Calculated properties

With r²SCAN+rVV10, we obtain for one Pt atom on free-standing graphene with a Stone-Wales defect (at the transition state for passing through) a magnitude of z relative to the sheet midplane of 0.33 Å, a Q_B(Pt) of 0.57 e, a minimum Pt–C distance of 1.94 Å and an energy cost of deforming the sheet of 10.84 eV.